{"formula": "Tl2BiAsCl8", "sg": "Immm", "xc": "DFT-PBEsol", "remark": "doubtful: the cell and its end members may not have kept one structure", "mixing enthalpy with respect to Cmmm TlBiCl4 and Cmmm TlAsCl4 [meV atom⁻¹]": -0.249}